Calculated properties

InSbY₃Al₃N₈ [Pm, monoclinic] by DFT-PBE (remark: doubtful: the cell and its end members may not have kept one structure) => ΔH_mix relative to In₂Y₃Al₃N₈ (Pm) and Sb₂Y₃Al₃N₈ (Pm) -5.173 meV/atom
ordered In₀.₅Ga₀.₅Sb [P3m1, trigonal] by PET-OMat-S (machine-learned potential) => GH 20.90 GPa, E_Hill 53.17 GPa, C11 68.31 GPa, C12 27.70 GPa, C13 19.06 GPa, C33 81.36 GPa
Ga₅AlPAs₅ [Pm, monoclinic], neutral As-on-Ga antisite (AsGa) (site 5 of 5), 24-atom host supercell by PBE+D3(BJ) => max. atomic spin moment ms 0.000 Bohr magnetons
β-tin(1 1 0) surface [I4₁/amd, tetragonal], 8.2 Å thick layer by RPBE => electronic DOS in a window of about ±0.2 eV centered on the Fermi energy 0.627 states/eV per atom
BiSbSTe₂ [R3m, rhombohedral], ultrathin sheet, 1 ML by PBE0@PBE => calculated band gap Eg 1.80 eV
MnP-type platinum monogermanide(1 0 0) surface [Pnma, orthorhombic], 11.5 Å thick layer by DFT-PBE => work function Φ 4.77 eV
NiAu intermetallic [R-3m, rhombohedral], (10-10)-oriented surface, 4.1 Å thick layer by DFT-PBE => net magnetic moment μ 0.37 μB/atom
ordered Ga₀.₈Al₀.₂P₀.₄As₀.₆ [Cm, monoclinic], Sb atom occupying an As lattice site (SbAs) (site 2 of 3), site fraction 1/9 by SevenNet-l3i5 (machine-learned potential) => substitutional energy 0.69 eV
TiTaRu2 [P4/mmm], (110) surface, 4.3 Å film by DFT-PBE (remark: doubtful) => electronic DOS in a window of about ±0.2 eV centered on the Fermi energy 0.797 states/eV per atom
C16 Zr2Ni [I4/mcm], Hf substituting for Zr, 1 in 16 by DFT-PBE => substitutional energy 0.01 eV
thortveitite (scandium disilicate), (1 1 0)-oriented surface, 5.1 Å thick layer by DFT-PBEsol => calculated band gap Eg 3.73 eV
2H-tin(IV) sulfide [P-3m1, trigonal], ultrathin sheet, 3 layers thick by r²SCAN+D3(BJ) => CBM depth below vacuum 5.17 eV; vs experiment: SnS2 (P-3m1): electron affinity 4.16 eV (single crystal, 300 K, slight surface contamination, possible band bending, XPS and IPES)
CuPt-ordered Ga2AsSb [R3m], Hg substituting for Ga (next to 3 As and 1 Sb), 1 in 14 by DFT-r2SCAN (remark: doubtful) => electronic DOS in a window of about ±0.4 eV centered on the Fermi energy 0.134 states/eV per atom
TiAl₂ intermetallic [Cmcm, orthorhombic], (0 0 1)-oriented surface, 9.4 Å thick layer by DFT (LDA) (remark: doubtful: it includes the strain energy of another functional's geometry) => surface energy per unit area 1.94 J/m2
sodium bismuth oxide (Na₃BiO₄) [P2/c, monoclinic], Li atom occupying a Na lattice site (LiNa) (site 3 of 3), site fraction 1/12 by DFT-PBEsol => substitutional energy -0.30 eV
Fe₃Ni intermetallic [Cmmm, orthorhombic], (0 1 0)-oriented surface, 3.9 Å thick layer by EAM (force field) => surface energy per unit area 1.62 J/m2
ordered ZnS₀.₄Se₀.₄Te₀.₂ [Imm2, orthorhombic] by DFT-PBEsol => unit-cell parameter a 3.977 Å, unit-cell parameter b 3.978 Å, c 27.90 Å, mass density 5.091 g/cm^3, average nearest-neighbour interatomic distance 2.409 Å, minimum nearest-neighbour distance 2.352 Å
MgZnO2 [R-3m], neutral F interstitial, 28-atom cell, from the pure elements by DFT-r2SCAN => formation energy E_f 1.74 eV
GeSi₂(11-20) surface [P3m1, trigonal], 5.9 Å film with H-terminated surfaces by rSCAN => calculated band gap Eg 1.74 eV
MnCoPtNi intermetallic [Pmm2, orthorhombic], (1 1 0)-oriented surface, 8.5 Å thick layer by DFT-PBE => work function Φ 4.75 eV
Be₂YN₂Br [P-6m2, hexagonal], Te atom occupying a Br lattice site (TeBr), site fraction 1/4 by DFT-PBE (remark: doubtful: the average over energy may be far from the value at the Fermi level itself, and can even change the other way) => electronic DOS in a window of about ±0.4 eV centered on the Fermi energy 0.272 states/eV per atom
CrCoS₂Br₂, ultrathin sheet by DFT-r2SCAN => CBM depth below vacuum 5.80 eV
GeSi2N4 [P21/m] by DFT-PBEsol => cell volume per atom 11.2 Å³/atom
AuAl intermetallic [P2₁/m, monoclinic], (0 1 0)-oriented surface, 5.2 Å thick layer by DFT-PBE => surface energy per unit area 0.95 J/m2
zinc-blende Si₀.₅Ge₀.₅ by GFN1-xTB (tight binding) => bulk elastic modulus 76 GPa
ZnAl₂ intermetallic [P-3m1, trigonal], Cd atom occupying an Al lattice site (CdAl) (next to 12 Al), site fraction 1/16 by DFT (LDA) => electronic DOS in a window of about ±0.4 eV centered on the Fermi energy 0.371 states/eV per atom
AuSe [C2/m], (010) surface, 5.6 Å film by DFT-r2SCAN => work function Φ 4.92 eV
CuPt-ordered In₀.₅Ga₀.₅P(11-20) surface, 4.0 Å thick layer by DFT (LDA) (remark: doubtful: it includes the strain energy of another functional's geometry) => surface energy per unit area 0.68 J/m2
SiO2 [P21], (100) surface, 4.3 Å film by r²SCAN+D3(BJ) => E_vac − E_VBM 8.77 eV; vs experiment: SiO2 (amorphous): ionisation energy 9.4 eV
ferroelectric LiNbO3 [R3c], (11-20) surface, 7.7 Å film by DFT-PBEsol => E_vac − E_VBM 7.19 eV
Cu2Sb-type MnAlGe [P4/nmm], (001) surface, 5.8 Å film by DFT-PBE => work function Φ 4.66 eV
ordered Pt₂Ge₀.₅Si₀.₅(0 1 0) surface [C2/m, monoclinic], 6.0 Å thick layer by DFT-PBE => average nearest-neighbour interatomic distance 2.439 Å, slab thickness between the outermost nuclei 4.270 Å, minimum nearest-neighbour distance 2.360 Å